DFT results

Within r²SCAN, Fr3AuCl2 [Immm] is found to have a r2SCAN gap without SOC of 3.23 eV.
CsK2Na3Cl6 [C2/m, monoclinic] was studied in r²SCAN, where its r2SCAN gap without SOC equals 5.58 eV.
Within r²SCAN, Ba3SrRe2N6 [P-3m1, trigonal] is found to have a r2SCAN gap without SOC of 2.39 eV.
Within r²SCAN, Cs4Cl3F [Cmmm, orthorhombic] is found to have a r2SCAN gap without SOC of 5.45 eV.
Within r²SCAN, BP [R-3m] is found to have a r2SCAN gap without SOC of 0.98 eV. As measured, BP (F-43m) has a band gap of 2.0 eV (298 K).
silver disilicate (Ag6Si2O7) [P21, monoclinic] was studied in r²SCAN, where its r2SCAN gap without SOC equals 0.57 eV.
Within r²SCAN, TlSrYCl6 [P-31c, trigonal] is found to have a r2SCAN gap without SOC of 4.65 eV.
Within r²SCAN, Ba2Sc2O5 [P4/mmm, tetragonal] is found to have a r2SCAN gap without SOC of 1.92 eV.
CsBe2(HPO4)(PO4) [P-1, triclinic] was studied in r²SCAN, where its r2SCAN gap without SOC equals 6.44 eV.
Within r²SCAN, KBS3 [P21/c] is found to have a r2SCAN gap without SOC of 2.60 eV.
Within r²SCAN, Rb3YSb2O6 [P-3m1, trigonal] is found to have a r2SCAN gap without SOC of 3.22 eV.
Within r²SCAN, SnAs2Se4 [Cmcm, orthorhombic] is found to have a r2SCAN gap without SOC of 0.07 eV.
Cs2LiBaBr5 [Cmc21, orthorhombic] was studied in r²SCAN, where its r2SCAN gap without SOC equals 4.78 eV.
ordered HgI0.5Br0.5 [I4mm, tetragonal] was studied in r²SCAN, where its r2SCAN gap without SOC equals 1.88 eV.
AcGa(PO4)2 [P-3] was studied in r²SCAN, where its r2SCAN gap without SOC equals 6.06 eV.
Within r²SCAN, BaSnOTe [Pnma, orthorhombic] is found to have a r2SCAN gap without SOC of 1.35 eV.
C26H16N6 [P-1, triclinic] was studied in r²SCAN, where its r2SCAN gap without SOC equals 2.09 eV.
AgAlGeSe4 [I-4, tetragonal] was studied in r²SCAN, where its r2SCAN gap without SOC equals 1.86 eV. Measurements on AgAlGeSe4 (phase not stated) find a band gap of 2.02 eV.
Within r²SCAN, KBe2AsH2 [Cmcm] is found to have a r2SCAN gap without SOC of 2.77 eV.
C7H7FN2S [P21/c, monoclinic] was studied in r²SCAN, where its r2SCAN gap without SOC equals 3.67 eV.
ordered Mg0.5Zn0.5O [I-42d, tetragonal] was studied in r²SCAN, where its r2SCAN gap without SOC equals 2.57 eV. Experiment gives Mg0.5Zn0.5O (alloy) a band gap of 4.5 eV (film, metastable solid solution).
BaAu2GeSeS3 [P1, triclinic] was studied in r²SCAN, where its r2SCAN gap without SOC equals 1.03 eV.
orthorhombic ZnSb [Pbca] was studied in r²SCAN, where its r2SCAN gap without SOC equals 0.24 eV. In the lab, ZnSb (Pbca) shows a band gap of 0.5 eV (orthorhombic, indirect).
Within r²SCAN, HfH2S [R3m, rhombohedral] is found to have a r2SCAN gap without SOC of 0.68 eV.
Within r²SCAN, CsTl2LaBr6 [R3] is found to have a r2SCAN gap without SOC of 3.74 eV.
Within r²SCAN, K3LaP2S8 [P21/c, monoclinic] is found to have a r2SCAN gap without SOC of 2.74 eV.
BaPdCl6 [C2/c, monoclinic] was studied in r²SCAN, where its r2SCAN gap without SOC equals 1.44 eV.
Rb2BaTa2O7 [I4/mmm, tetragonal] was studied in r²SCAN, where its r2SCAN gap without SOC equals 2.60 eV.
Within r²SCAN, BiTeO4 [C2] is found to have a r2SCAN gap without SOC of 3.00 eV.
Ba2Mg12Sn7 [P-3, trigonal] was studied in r²SCAN, where its r2SCAN gap without SOC equals 0.11 eV.
Within r²SCAN, SrMg2Ga2N4 [Cm] is found to have a r2SCAN gap without SOC of 2.31 eV.
Within r²SCAN, Cs2Te2 [Pbam] is found to have a r2SCAN gap without SOC of 1.34 eV.